First-principles data

| compound | symmetry | method | specific heat cv at 298 K [kJ/(kg K)] |
|---|---|---|---|
| CsLuS2 | R-3m | r²SCAN+rVV10 | 0.253 |
| Na3La9O27B8 | P-62m | DFT-r2SCAN | 0.449 |